Simulation summary

Si (C2/m) / PBE / speed of sound (shear waves, polycrystal) 4.955 km/s / ΘD (elastic) 589.1 K; vs observed: Si (Fd-3m): transverse speed of sound = 5.4 km/s; Si (diamond, Fd-3m): Debye temperature = 650 K (0 K)
Ga1 In1 Mg1 O4 (R3m), ε_[0001] = +1%, uniaxial / PBEsol / calculated Eg 2.03 eV
Ga1 In1 Se4 Tl2 (I-42m) / PBEsol / unit-cell parameter a 7.956 Å / lattice parameter c 6.607 Å / ρ 7.219 g cm⁻³ / average nearest-neighbor distance ⟨dNN⟩ 2.687 Å
Mo1 N1 Ta1 (P4/nmm), -2.25% (110) biaxial strain, out-of-plane dimension fixed / LDA / density of states N(E) averaged over approximately EF ± 0.2 eV 0.250 states/eV per atom
C2 Mg1 P2 Sn1 (Pmm2) / PET-OMAD-S (machine-learned potential) (remark: doubtful: it relaxed to a cell whose proportions differ from the given one's by over 8%) / softest optical mode frequency at q = 0 (negative if unstable) -53.70 1/cm
SnGeSb4Te8 (Cm), -1.5% biaxial strain in the (100) plane / HSE06@PBE (remark: doubtful: the gap is so narrow that the bands may be crossed or inverted) / calculated Eg 0.13 eV
Co5 Ni1 Ta2 Ti2 (P4mm) / r2SCAN / net magnetization 0.56 μB/atom
C1 Ca1 Ge1 O1 (P3m1) / PBE / volume 17.6 Å³ per atom